{"compound": "an extra Ru atom in amorphous ZnSnO3", "system": "charge +4, Fermi level at mid-gap, mean over cells' lowest sites", "method": "DD-PBE0 on r2SCAN geometries", "remark": "not checked against measurements; a learned potential made the glass; charge or spin leaves the guest in some cells; an electronic state is unsure; this method may prefer other sites", "solution energy relative to a free Ru atom [eV]": -7.01}
{"compound": "cubic zirconium(III) nitride", "space_group": "Fm-3m, cubic", "system": "Ga incorporated on the N sublattice", "method": "r2SCAN", "remark": "not checked against measurements", "dissolution energy of Ga with bulk Ga and N2 as reference states [eV]": 6.57}
{"compound": "one W interstitial in hydrogenated amorphous silicon carbide, a-SiC:H, at 42% H", "system": "charge +2, Fermi level at mid-gap, mean over cells' lowest sites", "method": "r2SCAN", "remark": "not checked against measurements; the glass is a bond-switching model", "solution energy relative to bulk W [eV]": 5.79, "solution energy relative to a free W atom [eV]": -2.14}
{"compound": "hexagonal niobium(III) nitride", "space_group": "P-6m2, hexagonal", "system": "Na incorporated on the Nb sublattice", "method": "RPBE on r2SCAN geometries", "remark": "not checked against measurements; a structure wasn't relaxed in its final electronic state", "solution energy of Na relative to bulk Na and bulk Nb [eV]": 3.58}
{"compound": "cubic trimolybdenum silicide", "space_group": "Pm-3n, cubic", "system": "Ir incorporated on the Si sublattice, rich limits set by the pure elements or spontaneous vacancies, ignoring other compounds", "method": "optB86b-vdW on r2SCAN geometries", "remark": "not checked against measurements", "solution energy of Ir under Mo-rich conditions, relative to bulk Ir [eV]": -0.21, "solution energy of Ir under Si-rich conditions, relative to bulk Ir [eV]": 1.02}
{"compound": "hexagonal pentatitanium trisilicide", "space_group": "P6_3/mcm, hexagonal", "system": "Ir incorporated on the Ti sublattice, the lowest of the inequivalent sites", "method": "PBEsol on r2SCAN geometries", "remark": "not checked against measurements", "solution energy of Ir relative to bulk Ir and bulk Ti [eV]": -0.02}
{"compound": "IrAl", "space_group": "Pm-3m", "system": "Mo on Ir's site", "method": "optB86b-vdW on r2SCAN geometries", "remark": "not checked against measurements; may not be converged with the cell's size", "solution energy of Mo relative to bulk Mo and bulk Ir [eV]": 1.05}
{"compound": "cubic trinickel silicide", "space_group": "Pm-3m, cubic", "system": "interstitial In", "method": "PBEsol on r2SCAN geometries", "remark": "not checked against measurements; a lower, disordered structure isn't counted; it pushes an atom of Ni off its site", "solution energy of In relative to bulk In [eV]": 5.09}
{"compound": "cubic hafnium(IV) carbide", "space_group": "Fm-3m, cubic", "system": "interstitial Zn", "method": "RPBE on r2SCAN geometries", "remark": "not checked against measurements", "solution energy of Zn relative to bulk Zn [eV]": 6.39}
{"compound": "an extra K atom in amorphous HfO2", "system": "charge +1, Fermi level at mid-gap, mean over cells' lowest sites", "method": "PBEsol on r2SCAN geometries", "remark": "not checked against measurements; a learned potential made the glass; the glass settled further in some cells; this method may prefer other sites", "solution energy relative to bulk K [eV]": -1.61, "solution energy relative to a free K atom [eV]": -2.53}
{"compound": "tetragonal tungsten silicide", "space_group": "I4/mmm, tetragonal", "system": "interstitial N, most stable site, N next to 2 Si and 2 W, N taken from N2 gas", "method": "r2SCAN", "remark": "not checked against measurements", "E_sol (no ZPE) [eV]": 3.22, "heat of solution with zero-point correction [eV]": 3.26}
{"compound": "TiSi2", "space_group": "Cmcm", "system": "interstitial S, most stable site, S taken from H2S with release of H2", "method": "RPBE on rescaled r2SCAN geometries", "remark": "not checked against measurements", "E_sol (no ZPE) [eV]": 4.95, "solution energy including r2SCAN zero-point energy [eV]": 4.89}
{"compound": "hexagonal Ta5N6", "space_group": "P6_3/mcm, hexagonal", "system": "interstitial Mn", "method": "r2SCAN", "remark": "not checked against measurements; the ideal crystal is unstable in this method; a structure wasn't relaxed in its final electronic state; the lone guest isn't fully relaxed", "solution energy of Mn relative to bulk Mn [eV]": 1.48}
{"compound": "hexagonal molybdenum monophosphide", "space_group": "P-6m2, hexagonal", "system": "Sn incorporated on the Mo sublattice", "method": "optB86b-vdW on r2SCAN geometries", "remark": "not checked against measurements", "solution energy of Sn relative to bulk Sn and bulk Mo [eV]": 4.86}
{"compound": "IrO2", "space_group": "P42/mnm", "system": "S trapped at a vacancy of Ir, S next to 3 O, including the vacancy's formation, S taken from S2 gas, removed Ir referred to the pure element", "method": "r2SCAN+rVV10 on rescaled r2SCAN geometries", "remark": "not checked against measurements", "E_sol (no ZPE) [eV]": 2.18, "solution energy including r2SCAN zero-point energy [eV]": 2.24}
{"compound": "orthorhombic titanium monosilicide", "space_group": "Pnma, orthorhombic", "system": "Sn incorporated on the Ti sublattice, rich limits set by the pure elements or spontaneous vacancies, ignoring other compounds", "method": "RPBE on r2SCAN geometries", "remark": "not checked against measurements", "solution energy of Sn under Ti-rich conditions, relative to bulk Sn [eV]": 4.54, "solution energy of Sn under Si-rich conditions, relative to bulk Sn [eV]": 3.06}
{"compound": "single Au impurity atom in fluorosilicate glass (FSG) (SiOF) with 7% F", "system": "charge 0, mean over cells' lowest sites", "method": "DD-PBE0 on r2SCAN geometries", "remark": "not checked against measurements; the glass is a bond-switching model", "solution energy relative to a free Au atom [eV]": 0.13}
{"compound": "hexagonal tantalum(III) nitride", "space_group": "P-6m2, hexagonal", "system": "Sb incorporated on the N sublattice", "method": "r2SCAN", "remark": "not checked against measurements", "dissolution energy of Sb with bulk Sb and N2 as reference states [eV]": 11.37}
{"compound": "hexagonal tungsten monocarbide", "space_group": "P-6m2, hexagonal", "system": "interstitial Br, most stable site, Br taken from HBr with release of H2", "method": "RPBE on rescaled r2SCAN geometries", "remark": "not checked against measurements; the small cell strains the interstitial, raising its energy", "E_sol (no ZPE) [eV]": 11.37, "solution energy including r2SCAN zero-point energy [eV]": 11.40}
{"compound": "non-crystalline Hf2Si2O5N2", "system": "one Ar atom, at one cell's lowest site, centred 2.61 Å from the nearest atom of the undisturbed glass, closest contact Ar to O 2.81 Å", "method": "rev-vdW-DF2 on r2SCAN+rVV10 geometries", "remark": "not checked against measurements; a learned potential made the glass", "solution energy E_sol (gas-phase reference, negative = bound) [eV]": 0.31}
{"compound": "Ti3SiC2", "space_group": "P63/mmc", "system": "Sb on Si's site", "method": "r2SCAN", "remark": "not checked against measurements", "solution energy of Sb relative to bulk Sb and bulk Si [eV]": 0.34}
{"compound": "cubic nickel monoaluminide", "space_group": "Pm-3m, cubic", "system": "Cd incorporated on the Al sublattice", "method": "optB86b-vdW on r2SCAN geometries", "remark": "not checked against measurements", "solution energy of Cd relative to bulk Cd and bulk Al [eV]": 1.69}
{"compound": "HfN", "space_group": "Fm-3m", "system": "interstitial Mg", "method": "r2SCAN", "remark": "not checked against measurements", "solution energy of Mg relative to bulk Mg [eV]": 9.73}
{"compound": "TiB2", "space_group": "P6/mmm", "system": "Ge on B's site", "method": "RPBE on r2SCAN geometries", "remark": "not checked against measurements; may not be converged with the cell's size", "solution energy of Ge relative to bulk Ge and bulk B [eV]": 4.43}
{"compound": "hexagonal tantalum disilicide", "space_group": "P6_222, hexagonal", "system": "Cr incorporated on the Ta sublattice", "method": "PBEsol on r2SCAN geometries", "remark": "not checked against measurements", "solution energy of Cr relative to bulk Cr and bulk Ta [eV]": 1.05}
{"compound": "cubic gold dialuminide", "space_group": "Fm-3m, cubic", "system": "Mg incorporated on the Au sublattice", "method": "r2SCAN", "remark": "not checked against measurements", "solution energy of Mg relative to bulk Mg and bulk Au [eV]": 3.16}
{"compound": "cubic cobalt disilicide", "space_group": "Fm-3m, cubic", "system": "Sc incorporated on the Si sublattice", "method": "optB86b-vdW on r2SCAN geometries", "remark": "not checked against measurements", "solution energy of Sc relative to bulk Sc and bulk Si [eV]": 0.35}
{"compound": "Mo interstitial in a-Y2O3", "system": "charge +1, Fermi level at mid-gap, mean over cells' lowest sites", "method": "PBEsol on r2SCAN geometries", "remark": "not checked against measurements; a learned potential made the glass; the glass settled further in some cells; this method may prefer other sites", "solution energy relative to bulk Mo [eV]": 2.59, "solution energy relative to a free Mo atom [eV]": -4.53}
{"compound": "orthorhombic iridium monosilicide", "space_group": "Pnma, orthorhombic", "system": "interstitial Mo", "method": "r2SCAN", "remark": "not checked against measurements", "solution energy of Mo relative to bulk Mo [eV]": 3.18}
{"compound": "tetragonal Ta4N5", "space_group": "I4/m, tetragonal", "system": "Rh incorporated on the Ta sublattice, rich limits set by the pure elements or spontaneous vacancies, ignoring other compounds", "method": "r2SCAN", "remark": "not checked against measurements", "solution energy of Rh under Ta-rich conditions, relative to bulk Rh [eV]": 4.31, "solution energy of Rh under N-rich conditions, relative to bulk Rh [eV]": 2.35}
{"compound": "Ti2CN", "space_group": "I41/amd", "system": "interstitial Sb, an ordered alloy", "method": "optB86b-vdW on r2SCAN geometries", "remark": "not checked against measurements; it pushes an atom of N off its site", "solution energy of Sb relative to bulk Sb [eV]": 11.66}
{"compound": "cubic rhodium aluminide", "space_group": "Pm-3m, cubic", "system": "Cr incorporated on the Rh sublattice", "method": "r2SCAN", "remark": "not checked against measurements", "solution energy of Cr relative to bulk Cr and bulk Rh [eV]": 2.17}